First-principles data

crystal; space group; case; method; remark; result
ordered Hf0.5Zr0.5O2; P2_1, no. 4; interstitial Si atom (Si_i), chemically ordered alloy; r²SCAN; the guest may have taken a host atom's site; Bader charge of the Si atom (defect charge -4) -1.03 e
monoclinic HfO2; -; Si substitutional on O (Si_O), at the 4e position, surrounded by 3 hafnium and 1 oxygen atoms averaging 2.19 Å away; r²SCAN; -; Bader charge of the Si atom (defect charge -4) -1.50 e
rhombohedral YOF; -; interstitial Si atom (Si_i); r²SCAN; -; "Bader charge of the Si atom (defect charge +2) 1.81 e; Bader charge of the Si atom (defect charge 0) 0.72 e; Bader charge of the Si atom (defect charge -2) -0.65 e"
Si on Mo's site in a stack of monoclinic HfO2(010) between Mo(110) electrodes with 5.6 more O per nm²; -; at interface 1, in the electrode monolayer next to the oxide, with 9 Mo–defect and 2 O–defect bonds, 9.4×10¹³ cm⁻²; PBEsol; "one site in one model; includes another atom's leaving its site"; Bader charge of the Si atom -0.30 e
2H-WS2; P63/mmc; Si on S's site; r2SCAN+rVV10; -; "Bader charge of the Si atom (defect charge -1) 0.16 e; Bader charge of the Si atom (defect charge -2) 0.04 e"
monoclinic ZrO2; P2_1/c, no. 14; Si substitutional on Zr (Si_Zr); r²SCAN; this charge state isn't settled; "Bader charge of the Si atom (defect charge +4) 3.31 e; Bader charge of the Si atom (defect charge +3) 3.31 e; Bader charge of the Si atom (defect charge +2) 3.29 e"
cubic InAs; F-43m, no. 216; interstitial Si atom (Si_i); r2SCAN+rVV10; -; Bader charge of the Si atom (defect charge +2) 0.49 e
ZnTe; F-43m; Si on Zn's site; r2SCAN+rVV10; -; "Bader charge of the Si atom (defect charge +2) 0.80 e; Bader charge of the Si atom (defect charge +1) 0.58 e; Bader charge of the Si atom (defect charge 0) 0.47 e; Bader charge of the Si atom (defect charge -2) 0.12 e"